compound, space group, case, method, remark, result
boron carbide, Cm, face: (0 1 0), a search for surface states (r2SCAN), -, theoretical part of the gap that surface states fill 2.32 eV; theoretical reach of filled surface states into the gap 0.41 eV; theoretical reach of empty surface states into the gap 1.92 eV
MgTiN2, R-3m, "face: (1 0 4), atoms: as cut", a search for surface states (r2SCAN), -, theoretical part of the gap that surface states fill 0.04 eV; theoretical reach of filled surface states into the gap 0.04 eV; theoretical reach of empty surface states into the gap 0.00 eV
Ba3ZnO4, Pnma, face: (1 0 1), a search for surface states (r2SCAN), -, theoretical part of the gap that surface states fill 1.10 eV; theoretical reach of filled surface states into the gap 0.00 eV; theoretical reach of empty surface states into the gap 1.10 eV
GaAl2N3, Cm, face: (0 1 0), a search for surface states (r2SCAN), -, theoretical part of the gap that surface states fill 0.68 eV; theoretical reach of filled surface states into the gap 0.13 eV; theoretical reach of empty surface states into the gap 0.55 eV
AlGeTe3, R-3, -, a search for surface states (r2SCAN), -, theoretical part of the gap that surface states fill 0.00 eV; theoretical reach of filled surface states into the gap 0.00 eV; theoretical reach of empty surface states into the gap 0.00 eV
Ba2AuScO4, P4/mmm, face: (1 1 0), a search for surface states (r2SCAN), -, theoretical part of the gap that surface states fill 0.18 eV; theoretical reach of filled surface states into the gap 0.18 eV; theoretical reach of empty surface states into the gap 0.00 eV
Ag2MgSiTe4, I-4, face: (1 0 2), a search for surface states (r2SCAN+rVV10), -, theoretical part of the gap that surface states fill 0.48 eV; theoretical reach of filled surface states into the gap 0.25 eV; theoretical reach of empty surface states into the gap 0.23 eV
DyWB4, Pbam, -, a search for surface states (r2SCAN), may differ on a face or cut of like energy; 4f levels left out, theoretical part of the gap that surface states fill 0.26 eV
orthorhombic perovskite calcium titanate, -, "face: (0 1 0), atoms: as cut", a search for surface states (r2SCAN), -, theoretical part of the gap that surface states fill 1.25 eV; theoretical reach of filled surface states into the gap 1.24 eV; theoretical reach of empty surface states into the gap 0.01 eV
CdIn2GeN4, Pmn2_1, -, a search for surface states (r2SCAN+rVV10), may differ on a face or cut of like energy, theoretical part of the gap that surface states fill 0.33 eV; theoretical reach of filled surface states into the gap 0.33 eV; theoretical reach of empty surface states into the gap 0.00 eV
Ga4Al2O9, P-3c1, "face: (0 0 1), atoms: as cut", a search for surface states (r2SCAN), -, theoretical part of the gap that surface states fill 3.59 eV; theoretical reach of filled surface states into the gap 0.63 eV; theoretical reach of empty surface states into the gap 2.96 eV
AgCdInS3, Cc, -, a search for surface states (r2SCAN+rVV10), -, theoretical part of the gap that surface states fill 0.01 eV; theoretical reach of filled surface states into the gap 0.01 eV; theoretical reach of empty surface states into the gap 0.00 eV